Calculated properties

Calculations on double perovskite Sr₂LuBiO₆ with HSEsol+SOC (remark: doubtful) yield a calculated largest gap near EF of 3.528 eV.
Calculations on Cd₄HgS₃Se₂ in Cm, No. 8 with mBEEF yield a calculated largest gap near EF of 0.881 eV and a calculated gap between the highest occupied and lowest unoccupied levels of 0.881 eV.
Calculations on Ba₂TiTaO₆ in Fm3̄m, No. 225 with r²SCAN+rVV10 (remark: doubtful) yield an electronic DOS in a window of about ±0.4 eV centered on the Fermi energy of 0.225 states/eV per atom.
With r2SCAN, we obtain for Au₁₆Al₇Ge in Fmmm, No. 69 (short dopant–dopant distance) (remark: doubtful: the cells may differ in a second way, such as a distortion that only some of them made, so their differences needn't come from the stated change) a shortest Ge···Ge pair distance d_min of 3.243 Å.
With PBEsol, we obtain for Y₃Al₄Ge₂ in P31m, No. 157 an electronic DOS in a window of about ±0.4 eV centered on the Fermi energy of 0.408 states/eV per atom.
Calculations on a Zn atom occupying a Mo lattice site (Zn_Mo) in wolframite-type MgMoO₄ in P2/c, No. 13 (sublattice concentration 1/4) with PBEsol yield a substitution energy E_sub of 10.45 eV.
With r²SCAN+rVV10, we obtain for a neutral Hf-on-Nb antisite defect (Hf_Nb) (site 2 of 3) in HfNb₆AlC₄ in P6̄m2, No. 187 (48-atom host supercell, chemical potentials taken from the elemental phases) a defect formation enthalpy ΔHf of -0.45 eV.
Calculations on a neutral Ge-on-vanadium antisite defect (Ge_V) in Ti₂VGe₂ in P4/mbm, No. 127 (30-atom host supercell, chemical potentials taken from the elemental phases) with r2SCAN yield a defect formation enthalpy ΔHf of 1.86 eV.
With PBEsol, we obtain for a Ge atom occupying a Sb lattice site (Ge_Sb) (4-fold site) in BaPdAgSb₂ in Cmme, No. 67 (sublattice concentration 1/12) an electronic DOS in a window of about ±0.4 eV centered on the Fermi energy of 0.364 states/eV per atom.
Calculations on Zr₂TiO₆(100) surface in P4₂/mnm, No. 136 (9.5 Å thick) with r²SCAN+D3(BJ)-ATM yield an ionization potential (IP) of 7.83 eV.
Calculations on an As atom occupying a S lattice site (As_S) in RbAuZnS₂ in C2/m, No. 12 (sublattice concentration 1/12) with PBEsol yield a calculated largest gap near EF of 1.450 eV and a calculated gap between the highest occupied and lowest unoccupied levels of 0.000 eV.
With PBEsol, we obtain for an Au atom occupying an Ir lattice site (Au_Ir) (site 1 of 2) in TaIr in Pmma, No. 51 (sublattice concentration 1/12) a substitution energy E_sub of 1.06 eV.
Calculations on Ti substituting for Zr in ZrPdSi in Pnma (1 in 8) with PBEsol yield a substitution energy E_sub of 0.62 eV.
With optB86b-vdW, we obtain for Sb substituting for Mg in orthorhombic MgSiN2 in Pna21 (25% Sb) a total spin moment per cell of 0.978 μB and a largest atomic spin magnetic moment of 0.220 μB.
With HSE06, we obtain for LiMoOsAl(110) surface in F4̄3m, No. 216 (8.5 Å thick) an electronic DOS in a window of about ±0.2 eV centered on the Fermi energy of 0.445 states/eV per atom.
With r2SCAN, we obtain for ZrNbCN in P3m1 an electronic DOS in a window of about ±0.4 eV centered on the Fermi energy of 0.262 states/eV per atom.
With PBEsol, we obtain for a neutral P-site vacancy (V_P) in InAl₂NP₂ in Imm2, No. 44 (30-atom host supercell, chemical potentials taken from the elemental phases) a defect formation enthalpy ΔHf of 3.33 eV.
With r2SCAN, we obtain for Cs₂KIrH₆(110) surface in Fm3̄m, No. 225 (12.4 Å thick) a γ_surf of 0.35 J m⁻².
With r²SCAN+D3(BJ), we obtain for AgCdGaTe₃(010) surface in Cm, No. 8 (4.4 Å thick) an ionization potential (IP) of 5.33 eV.
With PBEsol+D3(BJ), we obtain for a neutral Mg-site vacancy (V_Mg) (12-fold site) in Ba₂Mg₁₇ in R3̄m, No. 166 (38-atom supercell, Ba-rich conditions) (remark: doubtful: it includes the strain energy of another functional's geometry) a defect formation enthalpy ΔHf of 1.23 eV.
Calculations on Zr6AlCrO2 in Amm2 with LDA yield an atomic volume of 15.9 Å^3/atom.
Calculations on Nb₂Fe₃Co in P6₃/mmc, No. 194 with BEEF-vdW yield an electronic DOS in a window of about ±0.4 eV centered on the Fermi energy of 1.387 states/eV per atom, a degree of spin polarisation around EF of -9.43 % and a largest atomic spin magnetic moment of 1.785 μB.
Calculations on a neutral Ta-on-Au antisite defect (Ta_Au) in Ta₃Au in P4/mmm, No. 123 (simulation box of 32 atoms) with PBEsol yield an electronic DOS in a window of about ±0.4 eV centered on the Fermi energy of 0.860 states/eV per atom.
With MACE-MPA-0 (machine-learned potential), we obtain for BaSr₃Au₈Al₄Sn₄ in I4mm, No. 107 a heat of formation of -0.62 eV/atom.
Calculations on a Re atom occupying a Ti lattice site (Re_Ti) in Ti₃Se₄ in P6₃/m, No. 176 (sublattice concentration 1/12) with r²SCAN+rVV10 yield a substitution energy E_sub of 3.23 eV.
With MACE-MPA-0+D3(BJ) (machine-learned potential), we obtain for a Ru atom occupying an Ag lattice site (Ru_Ag) in chalcopyrite AgAlTe₂ (sublattice concentration 1/8) a substitution energy E_sub of 1.89 eV.
Calculations on a neutral Ge vacancy in SnPtGe in F-43m (24-atom cell, from the pure elements) with HSE06 (remark: doubtful: it includes the strain energy of another functional's geometry) yield a defect formation enthalpy ΔHf of 0.38 eV.
Calculations on Gd2Ge2O7 in C2/m with SevenNet-0 (machine-learned potential) (remark: without LO-TO splitting) yield a maximum zone-center phonon frequency (no LO-TO splitting) of 892 cm^-1.
Calculations on Fe₄Co₃(101̄1) surface in R3̄m, No. 166 (10.1 Å thick) with MEAM (force field) yield a γ_surf of 2.60 J m⁻².
With HISS, we obtain for ZnAlPS(112̄0) surface in R3m, No. 160 (17.2 Å thick) a calculated direct gap Eg,dir of 3.275 eV.
With optB88-vdW, we obtain for the (110) surface of Mg3Sc4Hf in P4/mmm (6.8 Å film) a calculated electronic band gap of 0.00 eV.
Calculations on the (10-10) surface of FeAl6Si2 in P-62m (11.5 Å film) with PBEsol yield a γ_surf of 1.01 J m⁻².